DFT results

With r2SCAN, we obtain for cubic CdCo2Ge (cadmium cobalt germanide) [#225] a density of states within about 0.2 eV of the Fermi level of 0.674 states/eV per atom, a mean Fermi velocity of 4.533 10⁵ m/s, a spin polarisation near the Fermi level of -32.69 % and a largest spin moment on one atom of 0.961 μB.
Calculations on rhombohedral Pb2NH [#166] with vdW-DF2 yield an elastic constant C13 of 25.64 GPa, an elastic constant C33 of 52.88 GPa, an elastic constant C44 of 18.12 GPa, a Poisson's ratio (Hill average) of 0.290, a longitudinal speed of sound in a polycrystal of 2.781 km/s and a transverse speed of sound in a polycrystal of 1.512 km/s.